Calculated properties

compound; system; functional; remark; log10 of the forward rate constant from the adsorbed state (s⁻¹) at 250 °C
bare TiN(100); "reaction NiCp2 → Ni(C5H5)* + C5H5* (NiCp2 = bis(cyclopentadienyl)nickel) at a full inhibitor layer of aniline (bound by aniline → C6H6N* + ½ H2; 4.5 per nm²), less one molecule per cell,, 1.78 nm² cell, gas at 10 Pa"; transition-state theory on rev-vdW-DF2//r2SCAN+rVV10; "not checked against measurements; from a constrained structure, not a true saddle; with estimated vibrations"; -22.0